Calculated properties

GGA-PBEsol gives CsRbCaFeH6 (space group #156) a computed band gap of 0.38 eV.